{"formula": "C₈H₈N₂O₂", "sg": "C2/c", "case": "at 3 GPa", "xc": "HISS", "computed band gap [eV]": 3.7}
{"formula": "Ti2ZrRuN4", "sg": "P-6m2", "case": "at 3 GPa", "xc": "HSE06 hybrid DFT", "computed band gap [eV]": 0.0}
{"formula": "Be₂SSe", "sg": "I4̄2d", "case": "-3% biaxial strain in the (100) plane, other dimensions held", "xc": "DFT (PBEsol)", "computed band gap [eV]": 2.3}
{"formula": "Fe₆PtPdAg₂", "sg": "P4mm", "case": "on the lattice of Fe6PtPdNi2", "xc": "HSE06 hybrid DFT", "computed band gap [eV]": 0.0}
{"formula": "GaAl₃P₂Sb₂", "sg": "Cm", "xc": "HLE17", "computed band gap [eV]": 0.9}
{"formula": "Ca₂WSeO₈", "sg": "P2/c", "case": "+0.75% uniaxial strain along [100]", "xc": "r2SCAN+rVV10", "computed band gap [eV]": 4.6}
{"formula": "CsRbSn2O3", "sg": "R-3m", "xc": "r2SCANh", "computed band gap [eV]": 1.9}
{"formula": "yttrium ruthenate pyrochlore", "case": "-1% uniaxial strain along [001]", "xc": "PBEsol+DMFT", "computed band gap [eV]": 0.0}
{"formula": "La5Y3Sb8", "sg": "R-3m", "xc": "HSEsol", "computed band gap [eV]": 0.0}
{"formula": "MgAgScSe₃", "sg": "Cm", "xc": "r2SCAN0", "computed band gap [eV]": 3.6}
{"formula": "CsTlHg₂Sb₂", "sg": "P3̄m1", "xc": "vdW-DF2", "computed band gap [eV]": 0.0}
{"formula": "PdTe2Br6", "sg": "P-1", "case": "at 8 GPa", "xc": "rVV10", "computed band gap [eV]": 0.6}